DFT results

crystal & space group & case & method & remark & mean electron effective mass [electron masses] \\
\hline
orthorhombic HgPbSSe & Pmm2, no. 25 & - & PBEsol & doubtful: the gap is so narrow that the bands may be inverted & 0.23 \\
trigonal ordered ZnS$_{0.625}$Se$_{0.375}$ & P3m1, no. 156 & - & r2SCAN & - & 0.17 \\
tetragonal ordered MgS$_{0.4}$Se$_{0.6}$ & I$\bar{4}$m2, no. 119 & - & r2SCAN & - & 0.25 \\
rhombohedral Li$_2$S$_6$SnW & R3, no. 146 & - & PBEsol & - & 0.28 \\
trigonal BN$_2$Sc & P3m1, no. 156 & - & PBEsol & doubtful & 0.92 \\
tetragonal ordered Hf$_{0.25}$Zr$_{0.75}$O$_2$ & I$\bar{4}$2m, no. 121 & - & r2SCAN & - & 0.85 \\
trigonal ordered Ga$_{0.5}$Al$_{0.5}$P & P3m1, no. 156 & - & PBEsol+D3(BJ) & - & 0.35 \\
GaAl2As2P & Cm & +3.6% uniaxial strain along [100] & AM05 & - & 0.35 \\
orthorhombic Cl$_3$HRb$_4$ & Imma, no. 74 & - & RPBE & - & 0.84 \\
cubic lead zirconium oxide & Pm$\bar{3}$m, no. 221 & - & LDA & - & 0.27 \\
orthorhombic ordered Sn$_{0.25}$Ge$_{0.75}$O$_2$ & Cmmm, no. 65 & -1.2% uniaxial strain parallel to [010] & revPBE+D3(BJ) & - & 0.20 \\
monoclinic ordered Si$_{0.5}$Ge$_{0.5}$ & Cm, no. 8 & +0.8% uniaxial strain parallel to [010] & PBE & doubtful & 0.28 \\